* AgAuAs2O4 (Pm): rev-vdW-DF2 formation energy -0.71 eV per atom